First-principles data

compound; symmetry; system; method; calculated E_g^dir [eV]
inverse perovskite Sr₃GeO; Pnma, No. 62; +0.75% biaxial strain in the (001) plane; HSE06; 0.874
Sb₂Se₂Te; R-3m, No. 166; -; TASK; 1.007